orthorhombic BeSiN2, Ge at the Si position (Ge_Si), on 1 of 8 sublattice sites | PET-OMat-S (machine-learned potential) | ΔE_sub 2.52 eV